Computed values

BaSrCa2O4 (Cmmm) by TPSS (remark: doubtful: the cell and its end members may not have kept one structure) => mixing enthalpy with respect to Cmmm BaSr3O4 and Cmmm BaCa3O4 44.93 meV per atom